Q: What does HSE06 ΔSCF on r2SCAN+rVV10 geometries give for an F atom (in C4F5; bonded to C, and to Mg of the surface; one of 2 alike) of reacted hexafluorobutadiene (split into C4F5 (on Mg and O) and F (on Mg)) on bare MgO(100) (coverage 0.71 per nm²) (remark: not checked against measurements; other products may be lower)?
A: The core-level F 1s binding-energy shift (relative to F bonded to C in gaseous C4F6, F-C 1.35 Å) is -2.39 eV.

Q: What does r2SCAN ΔSCF give for a nearest-neighbor La_Ca–Na_Ca pair in α-CaF2 (charge 0, atom: F with 1 La at 2.34 Å, 2 Ca at 2.35 Å and 1 Na at 2.51 Å, 2.3 Å from the defect) (remark: such values missed their lab check, which had only other elements)?
A: The core-level F 1s binding-energy shift (relative to the perfect crystal) is 0.18 eV, the initial-state part of the F 1s shift (relative to the perfect crystal) is 0.33 eV and the final-state (screening) part of the F 1s shift (relative to the perfect crystal) is -0.15 eV.

Q: What does PBEsol ΔSCF on r2SCAN+rVV10 geometries give for an F atom (bonded to C, and to Hf of the surface) of intact adsorbed CHF3 on amorphous HfO2 with 6.7 F per nm² (coverage 0.84 per nm²) (remark: not checked against measurements; one small patch, and a learned potential made the glass; the surface is metastable, as it has a lower form)?
A: The core-level F 1s binding-energy shift (relative to F bonded to C in gaseous CHF3) is -0.43 eV.

Q: What does r2SCAN ΔSCF on r2SCAN+rVV10 geometries give for an F atom (bonded to C; one of 3 alike) of intact adsorbed hexafluorobutadiene on pristine tungsten (110) substrate (areal coverage of 0.88 per square nanometer) (remark: not checked against measurements; at best metastable, as a reacted form is lower)?
A: The core-level F 1s binding-energy shift (relative to F bonded to C in gaseous C4F6, a mean over 3 such atoms, after adding the adsorbate-free surface's work function) is -3.62 eV, the initial-state part of the F 1s shift (relative to F bonded to C in gaseous C4F6, a mean over 3 such atoms, after adding the adsorbate-free surface's work function) is -0.89 eV and the final-state (screening) part of the F 1s shift (relative to F bonded to C in gaseous C4F6, a mean over 3 such atoms, after adding the adsorbate-free surface's work function) is -2.73 eV.

Q: What does PBEsol ΔSCF on r2SCAN+rVV10 geometries give for an F atom (bonded to Al of the surface) of reacted hexafluorobutadiene (split into 2 × F (on Al) and C4F4 (on Al and Ni)) on pristine NiAl(110) (areal coverage of 1.08 per square nanometer) (remark: not checked against measurements; other products may be lower)?
A: The core-level F 1s binding-energy shift (relative to F bonded to C in gaseous C4F6, F-C 1.31 Å, after adding the adsorbate-free surface's work function) is -6.58 eV.

Q: What does PBEsol ΔSCF on r2SCAN+rVV10 geometries give for an F atom (bonded to C; one of 6 alike) of intact adsorbed hexafluoroacetylacetone (enol) on bare β-Si3N4(0001) (coverage 0.67 per nm²) (remark: not checked against measurements; the surface is metastable, as it has a lower form; at best metastable, as a reacted form is lower)?
A: The core-level F 1s binding-energy shift (relative to F bonded to C in gaseous Hhfac, a mean over 6 such atoms) is -0.98 eV.

Q: What does HSE06 ΔSCF on r2SCAN+rVV10 geometries give for an F atom (in F2Si; bonded to Si; one of 2 alike) of reacted SiF2 (turned into CH3F2Si (with CH3 from the slab, on Si)) on TMS-functionalized α-cristobalite SiO2(101) with 2.4 O-TMS and 2.4 OH per nm² (areal coverage of 0.61 per square nanometer) (remark: not checked against measurements; one of several forms of this termination; other products may be lower)?
A: The core-level F 1s binding-energy shift (relative to F bonded to Si in gaseous SiF2) is -1.84 eV.

Q: What does HSE06 ΔSCF on r2SCAN+rVV10 geometries give for an F atom (bonded to Hf; one of 2 alike) of intact adsorbed HfF4 on hydroxylated m-ZrO2(-111) at a bridging OH coverage of 4.5 nm⁻² (areal coverage of 0.75 per square nanometer) (remark: not checked against measurements; a bond of the surface opens)?
A: The core-level F 1s binding-energy shift (relative to F bonded to Hf in gaseous HfF4) is -3.07 eV.

Q: What does PBEsol ΔSCF on r2SCAN+rVV10 geometries give for an F atom (in ClF, which has no bond to the surface; bonded to Cl) of reacted ClF3 (split into ClF (with no bond to the surface), CH3F (with CH3 from the slab, with no bond to the surface) and F (on Si)) on Si(111), with one CH3 on each top Si atom (coverage 0.87 per nm²) (remark: not checked against measurements; other products may be lower; less sure, as electrons probably drifted into a level that the hole pulls down; a charge-transfer final state, so the main line may lie higher)?
A: The core-level F 1s binding-energy shift (relative to F bonded to Cl in gaseous ClF3, a mean over 3 such atoms) is -4.32 eV.

Task: estimate the HSE06 ΔSCF on r2SCAN+rVV10 geometries result for an F atom (bonded to C; one of 2 alike) of intact adsorbed CHF3 on bare anatase TiO2(101) (coverage 0.86 per nm²) (remark: not checked against measurements).
Answer: core-level F 1s binding-energy shift (relative to F bonded to C in gaseous CHF3) -0.82 eV

Q: What does r2SCAN ΔSCF on r2SCAN+rVV10 geometries give for an F atom (in F5W; bonded to W, and to Ga of the surface; F-W 2.28 Å, F-surface Ga 1.84 Å) of reacted WF6 (split into F5W (on Ga and O) and F (on Ga)) on pristine (010) facet of β-phase Ga2O3 (areal coverage of 0.73 per square nanometer) (remark: not checked against measurements; the surface is metastable, as it has a lower form; other products may be lower)?
A: The core-level F 1s binding-energy shift (relative to F bonded to W in gaseous WF6) is -2.52 eV, the initial-state part of the F 1s shift (relative to F bonded to W in gaseous WF6) is -1.34 eV and the final-state (screening) part of the F 1s shift (relative to F bonded to W in gaseous WF6) is -1.18 eV.

Q: What does r2SCAN ΔSCF on r2SCAN+rVV10 geometries give for an F atom (bonded to In of the surface; one of 2 alike) of reacted SF6 (split into F3S (with no bond to the surface), 2 × F (on In) and F (on P)) on pristine InP(110) (areal coverage of 0.68 per square nanometer) (remark: not checked against measurements; other products may be lower)?
A: The core-level F 1s binding-energy shift (relative to F bonded to S in gaseous SF6) is -5.91 eV, the initial-state part of the F 1s shift (relative to F bonded to S in gaseous SF6) is -2.76 eV and the final-state (screening) part of the F 1s shift (relative to F bonded to S in gaseous SF6) is -3.15 eV.